* Sc5Co (space group C2/m): r²SCAN calculated band gap 0.00 eV
* MnAl₅ (space group #167): r²SCAN calculated band gap 0.00 eV